Calculations on Os diffusion by exchange with a vacancy in orthorhombic TiSi2 in Cmcm, no. 63 (Ti-site substitution plus Ti vacancy, a < c < b cell convention, element-rich limits at the elemental phases or spontaneous vacancy onset, ignoring other compounds) with RPBE on r²SCAN geometries (remark: the same calculation in r2SCAN missed its lab check; an upper bound; diffusion in real samples may be far faster) yield an Ea for diffusion, equilibrium cv, Ti-rich of 6.21 eV and an Ea for diffusion, equilibrium cv, Si-rich of 4.84 eV.